Computed values

Formula, Space group, Case, Functional, Result
CaHf4O9, I-4, -, r2SCAN meta-GGA, ΔHf -3.7 eV atom⁻¹
CS35W18, P3m1, (0001) surface plane, r2SCAN+rVV10, surface energy σ 0.2 J m-2
scandium molybdate (Sc2Mo3O12), Pbcn, -, r2SCAN+U, compression modulus 33 GPa
Co4Fe7V, Immm, dilute Cu dopant, r2SCAN meta-GGA, dilute heat of solution of Cu 0.61 eV; solution energy of Cu referenced to its chemical potential at saturation 0.61 eV; relaxation volume of the Cu solute 1.3 Å³; heat of solution at saturation minus that from the element 0.00 eV
Ca4Fe6Ni5, P-62m, -, r2SCAN meta-GGA, compression modulus 73 GPa
In8NiSe6, Pnnm, "(110) surface plane, spin polarisation off", r2SCAN+rVV10, work function 4.5 eV
Al3C3Y, P63/mmc, (10-10) surface plane, r2SCAN+rVV10, ionization potential (IP) 3.9 eV
zirconium sesquioxide (Zr2O3), P-4m2, -, DFT (PBEsol), ΔHf -3.2 eV atom⁻¹